Simulation summary

[r2SCAN+U] Tl3CdNp2O9 (space group #164): mean Tl Bader volume = 24.3 Å^3, mean Cd Bader volume = 13.7 Å^3, mean Np Bader volume = 13.7 Å^3, mean O Bader volume = 13.4 Å^3
[r2SCAN+rVV10] C6H14O5 (space group P21): mean C Bader volume = 6.9 Å^3, mean H Bader volume = 5.0 Å^3, mean O Bader volume = 14.9 Å^3
[r2SCAN+U] Co3Se4O10Cl2 (space group #12): mean Co Bader volume = 9.7 Å^3, mean Se Bader volume = 15.8 Å^3, mean Cl Bader volume = 25.9 Å^3, mean O Bader volume = 14.1 Å^3
[r2SCAN] Ba20Ru11IrO48 (space group #6): mean Ba Bader volume = 23.8 Å^3, mean Ru Bader volume = 9.9 Å^3, mean Ir Bader volume = 11.7 Å^3, mean O Bader volume = 13.9 Å^3
[r2SCAN] CaRh2O6 (space group #162): mean Ca Bader volume = 12.3 Å^3, mean Rh Bader volume = 10.3 Å^3, mean O Bader volume = 13.5 Å^3
[r2SCAN] RhPt2Zn5 (space group #139): mean Rh Bader volume = 18.1 Å^3, mean Pt Bader volume = 17.8 Å^3, mean Zn Bader volume = 11.5 Å^3
[r2SCAN+rVV10] C8H6Br2CdN4 (space group #63): mean Cd Bader volume = 16.1 Å^3, mean C Bader volume = 11.0 Å^3, mean N Bader volume = 14.7 Å^3, mean H Bader volume = 5.2 Å^3, mean Br Bader volume = 36.1 Å^3
[r2SCAN] Er2ReB6 (space group Pbam): mean Er Bader volume = 12.8 Å^3, mean Re Bader volume = 15.2 Å^3, mean B Bader volume = 9.0 Å^3
[r2SCAN+rVV10] Ag5Si2Te7 (space group #5): mean Ag Bader volume = 24.7 Å^3, mean Si Bader volume = 16.9 Å^3, mean Te Bader volume = 37.2 Å^3
[r2SCAN] Ca2Pd6GeB (space group R-3m): mean Ca Bader volume = 13.8 Å^3, mean Pd Bader volume = 20.8 Å^3, mean Ge Bader volume = 17.1 Å^3, mean B Bader volume = 6.2 Å^3
[r2SCAN] Ti4FeRh3 (space group #123): mean Ti Bader volume = 9.7 Å^3, mean Fe Bader volume = 16.2 Å^3, mean Rh Bader volume = 20.0 Å^3
[r2SCAN+rVV10] K4AgU3S8 (space group #166): mean K Bader volume = 20.8 Å^3, mean Ag Bader volume = 20.4 Å^3, mean U Bader volume = 20.3 Å^3, mean S Bader volume = 31.2 Å^3